* CaZnGe (space group Cmcm): LDA DOS within ~0.4 eV of E_F 0.209 states/eV per atom
* AuIn3 (space group Pmm2): PBEsol bulk modulus B_0 59 GPa
* ZrW2S5Se (space group Cm), +2.25% biaxial strain parallel to (001): rVV10 mean biaxial stress (tension positive) 2.258 GPa
* In2Ga2AsP2Sb (space group P2), -2% biaxial strain in the (100) plane: LDA strain energy per atom 6.241 meV/atom, mean biaxial stress (tension positive) -2.061 GPa